Simulation summary

| Crystal | Space group | Method | Result |
|---|---|---|---|
| Fe-Zn compound Fe2Zn | Cmcm, no. 63 | r2SCAN | elastic stiffness constant C44 126 GPa; elastic stiffness constant C55 43.9 GPa; elastic stiffness constant C66 123 GPa |
| AuSbSe | Cm | r²SCAN+rVV10 | elastic stiffness constant C46 -17.0 GPa |
| Zr-Fe-Bi compound Zr6FeBi2 | P-62m, no. 189 | r2SCAN | elastic stiffness constant C11 175 GPa; elastic stiffness constant C12 86.0 GPa; elastic stiffness constant C13 78.6 GPa; elastic stiffness constant C33 119 GPa; elastic stiffness constant C44 71.7 GPa |
| Rb2TiSi6O15 | Cc, no. 9 | r2SCAN | elastic stiffness constant C11 118 GPa; elastic stiffness constant C12 3.1 GPa; elastic stiffness constant C13 25.8 GPa; elastic stiffness constant C22 85.8 GPa; elastic stiffness constant C23 6.9 GPa; elastic stiffness constant C33 108 GPa |
| Ta3N5 | Cmcm | r2SCAN | elastic stiffness constant C44 125 GPa; elastic stiffness constant C55 133 GPa; elastic stiffness constant C66 63.5 GPa |
| CoNi3 | Pmmm | r2SCAN | elastic stiffness constant C11 424 GPa; elastic stiffness constant C12 168 GPa; elastic stiffness constant C13 82.6 GPa; elastic stiffness constant C22 316 GPa; elastic stiffness constant C23 169 GPa; elastic stiffness constant C33 418 GPa |
| Ti3TaC2As2 | P3m1, no. 156 | r2SCAN | elastic stiffness constant C11 285 GPa; elastic stiffness constant C12 135 GPa; elastic stiffness constant C13 139 GPa; elastic stiffness constant C33 341 GPa; elastic stiffness constant C44 171 GPa; elastic stiffness constant C14 -6.9 GPa |
| strontium gold germanide (SrAu3Ge) | P4/nmm, no. 129 | r2SCAN | elastic stiffness constant C11 89.6 GPa; elastic stiffness constant C12 65.1 GPa; elastic stiffness constant C13 78.1 GPa; elastic stiffness constant C33 129 GPa; elastic stiffness constant C44 30.5 GPa; elastic stiffness constant C66 38.0 GPa |